- HI(ads) on Mo(110) with an initial EtCp coverage of 2.3 per nm², A = 1.75 nm²: rev-vdW-DF2 (remark: this method missed its lab check on clean surfaces; an adsorbed state may be short-lived; only a state on top of the layer, and a chemisorbed one may have been missed) E_ads (negative if bound) -0.30 eV
- Si(100)-(2×1), with one Br on each dimer atom, one impact of a neutral 75 eV Ar atom, incident along the normal, aimed at a point 0.1 Å from the highest Si atom, on a line that passes 0.77 Å from Br 2.1 Å above the top and 0.10 Å from Si at the top, slab at 0 K: r²SCAN+rVV10 on r²SCAN geometries (remark: not checked against measurements; not converged with the k-mesh; a longer run might end differently; one trajectory, not a mean) post-impact energy of the relaxed slab and all species leaving it, kinetic energy excluded, with respect to the original slab and the isolated projectile 14.68 eV
- wurtzite AlN in P63mc, Ru on Al's site, charge +2, spin 1/2, about Cs symmetry, nucleus: N with 1 Ru at 1.89 Å and 3 Al at 1.95 to 1.97 Å, 1.89 Å from the atom with the most spin, mean of 2 alike: r²SCAN on HSE06 geometries (remark: in a test radical the isotropic part was over 25% off the all-electron value) ¹⁴N isotropic hyperfine coupling constant 1.69 MHz, ¹⁴N anisotropic hyperfine constant b (A∥ = a + 2b) 3.34 MHz
- amorphous In-Ga-Zn oxide (In:Ga:Zn = 1:4:1), O atom (bonded to 1 In and 2 Ga; 2.80 Å from the defect) at interstitial H (charge +1; as a hydroxyl; nearest metals Ga at 2.4 Å, Ga at 2.6 Å, In at 2.6 Å, Zn at 2.8 Å and In at 3.3 Å): r²SCAN (remark: not checked against measurements; a learned potential made the glass; includes a lasting rearrangement of the glass; without the cell's charged background, about 0.2 eV higher per unit of positive charge; with the core hole its sign may differ) initial-state O 1s core-level shift (CLS) from the mean O binding energy in the defect-free film -0.44 eV, initial-state chemical shift of the O 1s XPS binding energy from the same atom's defect-free value -0.14 eV
- (001)-oriented polar orthorhombic Hf0.5Zr0.5O2 (space group Pca2_1) between short-circuited (110)-oriented molybdenum electrodes, 8 cation planes thick, ordered alloy, bcc Mo strained to fit the film, abrupt single-domain model, polarization counted from cubic fluorite, with Ti in place of the metal of the electrode's first plane at its top interface, polarized toward the top interface, planes counted from the interface that the polarization points away from: r²SCAN+rVV10 (remark: not checked against measurements) out-of-plane polar offset Δz(cation–anion) at cation plane 2 0.22 angstrom, out-of-plane polar offset Δz(cation–anion) at cation plane 3 0.23 angstrom, out-of-plane polar offset Δz(cation–anion) at cation plane 4 0.23 angstrom, out-of-plane polar offset Δz(cation–anion) at cation plane 5 0.24 angstrom, out-of-plane polar offset Δz(cation–anion) at cation plane 6 0.23 angstrom, out-of-plane polar offset Δz(cation–anion) at cation plane 7 0.22 angstrom
- polar orthorhombic Hf0.5Zr0.5O2 (space group 29) with cation-site Ho at 6.25% and compensating O vacancies on 1.56% of the O sublattice, stress-free, one Hf15Zr15Ho2O63 SQS, most favourable unconstrained ferroelectric reversal path identified in a cell of 32 f.u.: HSE06 on r²SCAN+rVV10 geometries (remark: 4f levels left out) computed E_gap (at the transition state) 5.33 eV
- (1 0 0)-oriented VC surface in Fm-3m, no. 225, outermost C atom of a relaxed 1×1 slab, V–C-terminated on both sides, thickness 16.6 Å, interlayer spacing 2.07 Å at the cleavage plane: r²SCAN atomic displacement along the outward surface normal from the bulk-truncated position 0.03 angstrom, in-plane displacement from the bulk position 0.00 angstrom, q_Bader -1.50 e, minimum C-V distance 2.08 angstrom
- an α-In2Se3-type monolayer of AlInSe2Te (Se-Al-Te-In-Se from the bottom), the polar form is the one with its fourfold metal below, uniform polarization reversal at fixed lattice, starting with the fourfold metal below and sixfold above, s is the path length over all atoms: r²SCAN+rVV10 (remark: not checked against measurements) voltage of the top-side vacuum with respect to the bottom-side vacuum at a path length s of 5.06 Å 1.29 V
- ZnEt2 adsorbed on fluorinated bixbyite Y2O3(111), with 9.3 F per nm², undissociated, 0.52 molecules/nm²: r²SCAN+rVV10 (remark: one of several forms of this termination) net charge of the adsorbed species by Bader partitioning -0.04 e, adsorbate-induced shift of the vacuum level 0.17 eV
- monoclinic ZrO2 in P21/c, Mn on Zr's site, charge -2, spin 5/2, about C1 symmetry, nucleus: O with 3 Zr at 2.11 to 2.20 Å and 1 Mn at 2.23 Å, 2.23 Å from the atom with the most spin, mean of 2 alike: r²SCAN on HSE06 geometries (remark: in a test radical the isotropic part was over 25% off the all-electron value) isotropic ¹⁷O hyperfine constant A_iso -6.99 MHz, A_dip(¹⁷O) (A∥ = A_iso + 2A_dip) -0.93 MHz
- wurtzite ZnO in P63mc, S on O's site next to a vacancy of Zn, charge +1, spin 1/2, about C1 symmetry, nucleus: O with 1 S at 1.63 Å and 2 Zn at 2.09 to 2.14 Å, 1.63 Å from the atom with the most spin: PBEsol on HSE06 geometries isotropic ¹⁷O hyperfine constant A_iso -5.33 MHz, A_dip(¹⁷O) (A∥ = A_iso + 2A_dip) -16.0 MHz, nuclear quadrupole coupling constant of ¹⁷O -9.55 MHz, Voronoi spin population of the atom 0.092 electrons
- 4H-SiC, Cl–B defect pair (ClC–BSi), polytype: 4H, defect charge: -1, total spin: 1/2, C site: hexagonal, Si site: quasi-cubic, approx. defect point group: C1: PBEsol on HSE06 geometries integrated spin density summed over all B sites 0.00 electrons, integrated spin density summed over all C sites 0.32 electrons, integrated spin density summed over all Cl sites 0.02 electrons, integrated spin density summed over all Si sites 0.66 electrons
- P occupying a lattice site of Si with additional H near the interface between a film of HfO2 and its Si(001) substrate, depth 8.5 Å in the Si, upper (001) face against HfO2, interface 1: r²SCAN (remark: one site in one model; not checked against measurements) binding energy Eb referenced to an isolated H atom, positive for a bound state, with the defect charge unchanged at +1 0.84 eV
- HfSSe/HfSe2 heterobilayer (HfSSe on top, ordered S-Hf-Se from the bottom) under interlayer sliding from AbC AbC to AbC BcA stacking, bottom-up stacking notation, uppercase anions, strained into a commensurate 1×1 cell: LDA (remark: not checked against measurements) lattice parameter 3.645 angstrom
- ferroelectric orthorhombic HfO2, O–Ti defect pair (O(i)–Ti(Hf)), charge -1, spin 1/2, about C1 symmetry, nucleus: O with 2 Hf at 2.02 to 2.10 Å and 1 Ti at 2.14 Å, 4.0 Å from the atom with the most spin: HSE06 (remark: this charge is never the stable one; the electron may be partly the host's own) ¹⁷O principal hyperfine coupling constant (smallest in magnitude) 0.02 MHz, oxygen-17 hyperfine interaction tensor eigenvalue with the middle absolute value -0.12 MHz, largest-magnitude principal value of the ¹⁷O hyperfine tensor -17.8 MHz, core correction A1c to the ¹⁷O Fermi-contact hyperfine coupling 4.82 MHz
- hydroxylated α-Al2O3(0001) (15.3 bridging OH/nm²), band of the O-H stretch of weakly hydrogen-bonded OH bonded to two Al and Hf (2 modes per cell) at the reacting site before the step O-H* + (O)2HfCl2* → (O)3HfCl* + HCl (earlier: HfCl4 binds at O-H and loses Cl as HCl, then the grafted group loses Cl as HCl to another O-H), simulation cell of 1.4 nm²: rev-vdW-DF2 (remark: such values missed their lab check in r2SCAN+rVV10) intensity-weighted mean harmonic frequency 3525 cm⁻¹